DFT results

formula & case & functional & remark & r_min(B–C), charge state q = +1 [angstrom] & boron displacement from the lattice site in the +1 charge state [angstrom] \\
\hline
cubic diamond (carbon) & boron substitutional & DD-RSH-CAM & this charge state isn't settled & 1.56 & 0.03 \\